Calculated properties

1. a-SiO2 with OH coverage of 4.1 nm⁻², Sn atom (in C4H12N2Sn; bonded to 2 N, and to 2 O of the surface) of the adsorbed product of the step O-H* + O-Sn(NMe2)3* → (O)2Sn(NMe2)2* + HNMe2 (earlier: Sn(NMe2)4 binds at O-H and loses NMe2 as HNMe2), coverage = 0.69/nm2: HSE06 ΔSCF on r2SCAN+rVV10 geometries (remark: its lab check passed, but had no case like this; one small patch, and a learned potential made the glass; the surface is metastable, as it has a lower form; its calibration, in a metal, may not carry over; the product may have lower forms) Sn 3d5/2 XPS binding energy referred to the vacuum level of the surface before adsorption and calibrated to a single measured peak 493.39 eV